Simulation summary

crystal  space group  functional  result
Au4Cs5I  P4/mmm  HSE06  calculated minimum direct energy gap 2.19 eV; calculated band gap with SOC 1.52 eV; calculated minimum direct band gap with spin-orbit coupling 1.89 eV
BrCu6IrO8  Fm-3m  HSE06  calculated minimum direct energy gap 2.46 eV; calculated band gap with SOC 2.44 eV
NaCeON  R-3m  HSE06  calculated minimum direct energy gap 2.33 eV; calculated band gap with SOC 2.21 eV
AtBa2N2  C2/c  HSE06  calculated minimum direct energy gap 0.78 eV